{"compound": "Sb_S defect in a free-standing 2H-MoS₂ monolayer", "method": "r2SCAN+rVV10", "favored charge state with the Fermi energy at the gap centre [e]": -1}
{"compound": "N_Se defect in freestanding single-layer 2H-WSe₂ at +4% biaxial strain", "method": "r2SCAN+rVV10", "favored charge state with the Fermi energy at the gap centre [e]": 0.00}
{"compound": "Mo on W's site beside a vacancy of S in free-standing monolayer 2H-WS2", "method": "r2SCAN+rVV10", "favored charge state with the Fermi energy at the gap centre [e]": 0.00}
{"compound": "free-standing 1T-PtSe₂ monolayer with one Pt atom replaced by vanadium", "method": "dielectric-dependent range-separated hybrid r2SCAN", "favored charge state with the Fermi energy at the gap centre [e]": 0.00, "highest stable charge state [e]": 1, "lowest thermodynamically stable charge state [e]": -1}
{"compound": "Mn on Mo's site in free-standing monolayer 2H-MoTe2", "method": "r2SCAN+rVV10", "favored charge state with the Fermi energy at the gap centre [e]": 0.00}
{"compound": "S adsorbed on free-standing single-layer h-BN", "method": "dielectric-dependent range-separated hybrid r2SCAN", "favored charge state with the Fermi energy at the gap centre [e]": 0.00, "highest stable charge state [e]": 1, "lowest thermodynamically stable charge state [e]": -1}
{"compound": "Janus 2H WSSe monolayer (no substrate) with substitutional S_Se", "method": "rev-vdW-DF2", "favored charge state with the Fermi energy at the gap centre [e]": 0.00}
{"compound": "Re_Mo–H_ad complex in free-standing monolayer 2H-MoSe₂", "method": "HSE06", "favored charge state with the Fermi energy at the gap centre [e]": 0.00, "highest stable charge state [e]": 2, "lowest thermodynamically stable charge state [e]": 0.00}
{"compound": "freestanding 1T-SnSe₂ monolayer with one Bi adatom", "method": "rev-vdW-DF2", "remark": "a further charge may be stable", "favored charge state with the Fermi energy at the gap centre [e]": 1}